{"formula": "clean (100)-oriented TiN surface", "case": "B atom (bonded to 3 F, and to N of the surface) of intact adsorbed BF3, adsorption density 0.86 nm⁻²", "xc": "r2SCAN+rVV10", "shortest B–F bond length [Å]": 1.38, "maximum bond distance r_max(B–F) [Å]": 1.45, "adsorbate–surface B–N bond length [Å]": 1.53, "z − z(top heavy atom of the adsorbate-free surface) [Å]": 1.6}
{"formula": "GaAs", "case": "Pd_Ga, N_defect = 1e20 cm^-3, charge state -1, free-carrier scattering omitted", "xc": "r2SCAN + T-matrix and Boltzmann transport", "remark": "this method missed its lab check on dopants that give free carriers; the defect's scattering is probably a little low; rough, as its electronic state depends on the k-points; rough, as an atom is too loosely held to be harmonic; sensitive to a small gap between the defect's levels", "κL at 200 K [W/(m K)]": 25.1, "κL at 400 K [W/(m K)]": 15.4, "κL at 600 K [W/(m K)]": 11.2}
{"formula": "diamond (C)", "case": "nearest-neighbor C_i–C_i pair, charge +1, spin 1/2, about C2h symmetry, nucleus: C with 4 C at 1.41 to 1.56 Å, 3.25 Å from the atom with the most spin, mean of 2 alike", "xc": "r2SCAN on HSE06 geometries", "remark": "in a test radical the isotropic part was over 25% off the all-electron value", "¹³C Fermi contact term a [MHz]": 16.9, "dipolar part of the ¹³C hyperfine interaction, (A∥ − A_iso)/2 [MHz]": 3.13}
{"formula": "gas-phase oxidative addition of SiH4 to [Ir(acac)(cod)] to give [IrH(SiH3)(acac)(cod)]", "case": "acac: acetylacetonate, cod: 1,5-cyclooctadiene", "xc": "ωB97M-V//ωB97X-D3(BJ)", "remark": "this method missed its lab check on transition metals' reaction enthalpies", "reaction enthalpy ΔHr (298 K) [kJ/mol]": -40.6, "ΔG_rxn (100 °C, 1 bar) [kJ/mol]": 12.0, "ΔG_rxn (200 °C, 1 bar) [kJ/mol]": 26.6, "ΔG_rxn (300 °C, 1 bar) [kJ/mol]": 41.1, "ΔG_rxn (400 °C, 1 bar) [kJ/mol]": 55.4}
{"formula": "hydroxylated m-HfO2(-111) with terminal and bridging OH coverages of 2.3 and 2.3 nm⁻²", "case": "N atom (bonded to 2 H and N, and to Hf of the surface; donating an H bond to O) of intact adsorbed N2H4, adsorption density 0.76 nm⁻²", "xc": "r2SCAN+rVV10", "shortest N–H bond length [Å]": 1.02, "maximum bond distance r_max(N–H) [Å]": 1.03, "bond length d(N-N) [Å]": 1.44, "adsorbate–surface N–Hf bond length [Å]": 2.35, "d(H···O) of the donated H-bond [Å]": 1.99, "z − z(top heavy atom of the adsorbate-free surface) [Å]": 0.5}
{"formula": "S segregated at the Σ5 (310)[001] symmetric tilt grain boundary in bcc Mo", "case": "areal solute density 1/0.78 nm⁻²", "xc": "r2SCAN", "remark": "not checked against measurements", "free-surface segregation energy, ΔE_seg^FS, relative to substitutional solute in bulk Mo, for the lowest-energy site on either fracture surface (negative = segregation favored) [eV]": -4.86}
{"formula": "clean (001) surface of monoclinic WO3", "case": "ordered monolayer of the amine C12H27N (R-NH2 → RNH2*, R = dodecyl), 2-molecule cell, 3.69 molecules/nm²", "xc": "optB88-vdW on rev-vdW-DF2 geometries", "remark": "not checked against measurements", "energy of reaction per attached molecule starting from the unfunctionalised substrate and the gas (negative if downhill) [eV]": -2.94}
{"formula": "beta-Si3N4", "case": "C_Si, uncharged defects at 1E20/cm3, mean over crystal directions", "xc": "r2SCAN + T-matrix and Boltzmann transport", "remark": "this method missed its lab check; this method makes the pure crystal's conductivity far too high", "lattice thermal conductivity κL at 300 K for a boundary mean free path of 20 nm [W/(m K)]": 21.5, "lattice thermal conductivity κL at 300 K for a boundary mean free path of 100 nm [W/(m K)]": 51.2, "lattice thermal conductivity κL at 300 K for a boundary mean free path of 1000 nm [W/(m K)]": 107}
{"formula": "Si36N22C28H54 model of a-SiCN:H at 39 at% H", "case": "reaction Si-N + HF → Si-F + H-N of one molecule with one Si-N bond, for one typical Si–N bond of length 1.73 Å, Si bound to 1 H and 3 N, departing N bound to 3 Si, Si–N–Si angles of 100° and 131° to this bond", "xc": "transition-state theory on r2SCAN+rVV10", "remark": "not checked against measurements; the glass is a bond-switching model; the attacked bond doesn't fully break; a higher saddle may lie on the way; no tunnelling or back reaction", "lg A at 900 °C (prefactor A in s⁻¹, incl. ZPVE contribution)": 12.4}
{"formula": "initially bare GaN(10-10), after adsorbing 6.1 HF per nm²", "case": "0.99 nm² cell", "xc": "r2SCAN+rVV10", "⟨q_Bader⟩, added H, CN_N = 1 [e]": 0.44, "mean H-N bond length for added H bonded to 1 N [Å]": 1.026}
{"formula": "reaction Ru(chd)(CO)3* → Ru(CO)3* + chd* on Ru(10-11)", "case": "chd: 1,3-cyclohexadiene", "xc": "rev-vdW-DF2", "remark": "this method puts whole depositions too far uphill; a ligand is bound by another atom than usual", "reaction energy E_rxn, non-interacting separate adsorbates [eV]": -0.37}
{"formula": "Cu", "sg": "Fm-3m", "case": "Zr solute substituting for Cu at the edge dislocation with Burgers vector 1/2⟨110⟩, slip vector 1/2⟨110⟩ on (111), line sense along ⟨112⟩, one defect per 8.7 Å of dislocation length", "xc": "PBEsol", "dNN(Zr) at the dislocation core [Å]": 2.58, "Löwdin Q(Zr), core site [e]": -0.49, "separation between the most favourable binding site and the centre of the dislocation core [Å]": 4.3, "excess Voronoi cell volume at its preferred segregation site in the solute-free core [%]": 5.9}